Simulation summary

With r2SCAN+U, we obtain for Ag2HfVO5 [P4/nmm] a formation energy of -2.08 eV per atom. With DFT-r2SCAN, we obtain for Co3RhPt2 intermetallic [R32, no. 155] a formation energy of -0.05 eV per atom.